compound, functional, onset of direct absorption at 1 per μm [eV], calculated onset above band gap [eV], onset of direct absorption at 10 per μm [eV], direct absorption at 589 nm [per μm], efficiency of an ideal solar cell 0.5 μm thick by direct absorption [%]
paracelsian (barium aluminosilicate), r²SCAN shifted to the HSE06 gap, 7.71, 1.01, 8.30, 0.00, 0.0